With r2SCAN on r2SCAN+rVV10 geometries, we obtain for a C atom (bonded to 3 H and N; one of 6 alike) of intact adsorbed ZrCp(NMe2)3 on bare CoSi2(111), ending in a Si-Co-Si trilayer (coverage 0.91 per nm²) a Bader charge on C in the ground state of 0.31 e, a Q_Bader of C (final state, incl. core-hole charge) of -0.82 e, an adsorbate Bader electron gain in the core-hole state (overstates charge transfer) of 0.54 and a range (max − min) of C 1s shifts over like atoms in the initial-state approximation of 0.18 eV.
With r2SCAN-D4//ωB97X-D3(BJ), we obtain for the gas-phase dissociative ionization e⁻ + Zr(vinyl)Cl3 → Zr(vinyl)Cl2⁺ + Cl + 2 e⁻ (remark: not checked against measurements) a thermochemical threshold at 0 K of 11.93 eV.
With HSE06 on r2SCAN geometries, we obtain for an O atom (bonded to 4 Zn; 3.59 Å from the defect) at an O vacancy holding one H (charge -1; as H on metal; the missing O was bonded to 2 Ga and 1 Zn; nearest metals Ga at 1.8 Å, Zn at 1.9 Å, Ga at 2.7 Å, Ga at 3.1 Å and Ga at 3.4 Å) in amorphous phase of In-Ga-Zn-O with 1:1:4 cation stoichiometry (remark: such values missed their lab check; a learned potential made the glass; it may ionize in a larger cell; metals trap two of the electrons, and in HSE06 such forms are almost never as stable as charge +1; the sign means little, as η is near 1) a ¹⁷O C_Q of 2.62 MHz.
With r2SCAN on HSE06 geometries, we obtain for P on Al's site in α-Al2O3 (space group R-3c) (charge -1, spin 1/2, about C3 symmetry, nucleus: Al with 6 O at 1.84 to 1.98 Å, 3.19 Å from the atom with the most spin, mean of 3 alike) a ²⁷Al C_Q of -3.81 MHz and a ∫(ρ↑ − ρ↓) dV over the atom's Voronoi cell of 0.000 electrons.
With ωB97M-V//ωB97X-D3(BJ), we obtain for the gas-phase dissociative ionization e⁻ + SiMe(OMe)3 → Si(OMe)3 + CH3⁺ + 2 e⁻ (remark: not checked against measurements) a thermochemical threshold at 0 K of 13.97 eV.
Calculations on a Br_O center in ZnInGaO4 (space group R3m) (site 3a, local environment Ga: 1, Zn: 3, mean bond length at the site 1.98 Å) with DFT-HSE06 (remark: a further charge may be stable; this method missed its lab check) yield a most positive stable charge of 1 e and a lower end of the stable charge-state range of 0.00 e.
Calculations on a Zn atom (bonded to 5 O; 3.77 Å from the defect) at an O vacancy holding one H (charge -1; as H on metal; the missing O was bonded to 3 In and 1 Zn; nearest metals Ga at 1.7 Å, In at 1.7 Å, In at 2.5 Å, In at 2.9 Å and Zn at 3.2 Å) in amorphous phase of In-Ga-Zn-O with 4:1:1 cation stoichiometry with LAK on r2SCAN geometries (remark: such values missed their lab check; a learned potential made the glass; metals trap two of the electrons, and in HSE06 such forms are almost never as stable as charge +1) yield a ⁶⁷Zn quadrupolar coupling constant C_Q of 14.8 MHz.
Calculations on one triplet O2 molecule in glassy Si4O5N2 (bottleneck of a single cell, ring of 7 Si + 3 N + 4 O, center 2.1 Å from nearest unperturbed host atom, min. contact O–O 2.40 Å) with transition-state theory on r2SCAN+rVV10 (remark: not checked against measurements; a learned potential made the glass; the search can miss sites where the gas takes an electron or reacts; uncertain by an order of magnitude or more; a real film may be far more permeable) yield a log10 of that cell's dilute-gas permeability in mol/(m s Pa) at 25 °C of -44.8, a log10 of that cell's dilute-gas permeability in mol/(m s Pa) at 200 °C of -34.1, a log10 of that cell's dilute-gas permeability in mol/(m s Pa) at 400 °C of -28.6 and a log10 of that cell's dilute-gas permeability in mol/(m s Pa) at 900 °C of -22.9.